DFT results

| Crystal | Space group | Method | Remark | Average altermagnetic spin splitting (HSE06) [eV] |
|---|---|---|---|---|
| NaNiBO3 | C2/c, monoclinic | a test of r2SCAN+U's magnetic order (no splitting calculated) | - | 0.000 |
| MnWCl7 | P4_2/mmc, tetragonal | a study of an altermagnet's splitting in HSE06 (with r2SCAN+rVV10's k-mesh correction) | from a coarse k-mesh | 0.117 |
| Mn3O2F4 | P4_2/mnm, tetragonal | a test of r2SCAN+U's magnetic order (no splitting calculated) | - | 0.000 |
| InTiBr3 | C2/m, monoclinic | a test of r2SCAN+U+rVV10's magnetic order (no splitting calculated) | - | 0.000 |
| TlCuF3 | I4/mcm, tetragonal | a test of r2SCAN's magnetic order (no splitting calculated) | - | 0.000 |
| AlV2O4 | I4_1/amd, tetragonal | a study of an altermagnet's splitting in HSE06 (with r2SCAN+U's k-mesh correction) | - | 0.225 |
| ZrVF6 | Fm-3m, cubic | a test of r2SCAN+U's magnetic order (no splitting calculated) | - | 0.000 |
| RbAgF3 | I4/mcm | a test of r2SCAN's magnetic order (no splitting calculated) | - | 0.000 |
| LiMnVF6 | P42nm | a study of an altermagnet's splitting in HSE06 (with r2SCAN+U's k-mesh correction) | - | 0.029 |
| MgNiGeO4 | Imma | a study of an altermagnet's splitting in HSE06 (with r2SCAN+U's k-mesh correction) | from a coarse k-mesh | 0.061 |
| MnThO3 | Pnma | a study of an altermagnet's splitting in HSE06 (with r2SCAN+U's k-mesh correction) | from a coarse k-mesh | 0.009 |
| FeCrO2(OH)2 | P21 | a test of r2SCAN+U's magnetic order (no splitting calculated) | - | 0.000 |